First-principles data

Pt3Ag5 (R-3m, No. 166), neutral vacant Pt site, 32-atom cell by r²SCAN => density of states within about 0.4 eV of the Fermi energy 0.401 states/eV per atom
Sc6Se2S3 (C2/m, No. 12), (0 1 0) surface plane, 11.0 Å film by GGA-PBEsol => calculated bandgap energy 0.00 eV